Simulation summary

When the (010) surface of ZnAsS (Pnma) (5.5 Å film) is calculated with r2SCAN, the electronic density of states near the Fermi level (within about 0.2 eV) is 0.348 states/eV per atom.
When a (110) thin film of InN (about 8 Å thick, with Ti for the outermost In) is calculated with PBEsol, the electronic density of states near the Fermi level (within about 0.2 eV) is 0.487 states/eV per atom, the spin polarisation of the electronic states near the Fermi level is 59.40 % and the largest on-site spin moment is 0.430 μB.
When Ru2Al3 (I4/mmm) is calculated with optB86b-vdW, the electronic density of states near the Fermi level (within about 0.2 eV) is 0.267 states/eV per atom.
We ran PBEsol on the (110) surface of TiWRh2 (P4/mmm) (9.8 Å film) and found that its electronic density of states near the Fermi level (within about 0.2 eV) is 1.071 states/eV per atom.
We ran r2SCAN on the (001) face of FeB-type MnB (6.1 Å film) and found that its electronic density of states near the Fermi level (within about 0.2 eV) is 0.569 states/eV per atom, its spin polarisation of the electronic states near the Fermi level is -14.72 % and its largest on-site spin moment is 3.270 μB.
We ran WC on the (001) face of TaMo2 (Cmcm) (11.2 Å film) (remark: doubtful) and found that its electronic density of states near the Fermi level (within about 0.2 eV) is 0.756 states/eV per atom.
We ran PBE on TaOs2Al (Fm-3m) and found that its electronic density of states near the Fermi level (within about 0.2 eV) is 0.050 states/eV per atom.
When the (10-10) face of Hf2CrN3 (P-3m1) (5.5 Å film) is calculated with PBE, the electronic density of states near the Fermi level (within about 0.2 eV) is 0.386 states/eV per atom, the spin polarisation of the electronic states near the Fermi level is 30.38 % and the largest on-site spin moment is 0.978 μB.
We ran PBEsol+U on a (10-10) film of Ti2O (about 10 Å thick, with Co for the outermost Ti) and found that its electronic density of states near the Fermi level (within about 0.2 eV) is 0.286 states/eV per atom, its spin polarisation of the electronic states near the Fermi level is 15.20 % and its largest on-site spin moment is 1.748 μB.
When the (10-10) face of Sn2CGe (P63mc) (10.1 Å film) is calculated with PBEsol, the electronic density of states near the Fermi level (within about 0.2 eV) is 0.505 states/eV per atom.
When the (100) face of CoNiGeSi (P21) (13.7 Å film) is calculated with PBE, the electronic density of states near the Fermi level (within about 0.2 eV) is 0.464 states/eV per atom.
We ran PBE on the (10-11) surface of mitrofanovite Pt3Te4 (R-3m) (6.9 Å film) and found that its electronic density of states near the Fermi level (within about 0.2 eV) is 0.434 states/eV per atom.